Calculations on nickel rhodite in Imma with DFT (r2SCAN) yield a magnetic moment per atom of 0.00 μB/atom. Calculations on LaTh2O4N in R3m with an optimally tuned hybrid (PBE-based) yield a tuned short-range Hartree–Fock exchange fraction of 14.1 % and a quadratic spread of the Wannier function used to tune the functional of 6.08 Å². Calculations on Mg4VO5 in Immm with DFT (r2SCAN) yield a G of 130 GPa and an E of 311 GPa. With DFT-PBEsol, we obtain for cupric metaphosphate in I4122 (remark: the magnetic order is undecided) a largest atom-resolved magnetic moment of 0.65 μB, a spontaneous magnetization of 0.00 T and an energetic preference for ferromagnetism over the lowest-lying alternative ordering of 0.0 meV per magnetic atom. Calculations on RaBaFe4O8 in P312 with r²SCAN+U yield a theoretical VBM–CBM gap of 3.53 eV. Calculations on Ni4 Ta3 W5 in P4/mmm with DFT (r2SCAN) yield a magnetic moment per atom of 0.00 μB/atom. Calculations on Na1 P1 Sr1 in P63mc with DFT-PBE yield a magnetic moment per atom of 0.00 μB/atom. With DFT (r2SCAN), we obtain for Co2 Hf1 Nb1 in Fm-3m a calculated density of 10.61 g/cm^3, a cohesive energy per atom of 5.80 eV per atom and a DOS at the Fermi level of 0.827 per eV per atom. Calculations on Cs1 Mn1 S3 Y1 in Cmcm with r²SCAN+rVV10 yield a calculated density of 3.79 g/cm^3, a decomposition energy ΔE_d (compound minus competing phases) of -2 meV per atom and a cohesive energy per atom of 4.81 eV per atom. Calculations on Al1 H6 K2 Li1 in Fm-3m with DFT (r2SCAN) yield a calculated density of 1.67 g/cm^3, a decomposition energy ΔE_d (compound minus competing phases) of 7 meV per atom and a cohesive energy per atom of 2.45 eV per atom. As measured, Al1 H6 K2 Li1 (R-3m) has a density of 1.571 g/cm³. Calculations on LiTcIr2 in P-6m2 with DFT (r2SCAN) yield a compression modulus of 200 GPa. Calculations on As1 Cu1 Yb1 in P-62m with DFT (r2SCAN) yield a compression modulus of 82 GPa.